Computed values

| Crystal | Symmetry | Theory | Enthalpy of formation [eV per atom] | lab value |
|---|---|---|---|---|
| MgPdO₄H₂ | Pm, monoclinic | HSE06+D3 | -1.3 | - |
| YNaCl₄ | I4₁/a, tetragonal | r²SCANh | -2.4 | - |
| zinc-blende CdTe | F-43m | HSE06+D3 | -0.5 | formation enthalpy = -92 kJ/mol, or -0.477 eV/atom (298 K) |
| Os₃Ni₂Hf₃B₂ | Pbam, orthorhombic | r2SCAN | -0.6 | - |
| Sr2ScTaO6 | P21/c | r2SCAN | -3.5 | - |
| EuH₂B₂O₅ | P31m, trigonal | r2SCAN | -2.1 | - |
| Mn₃BiBa₃N₃ | Fmmm, orthorhombic | r2SCAN | -0.7 | - |
| Be₅O₂N₂ | P4̄m2, tetragonal | PBE | -1.7 | - |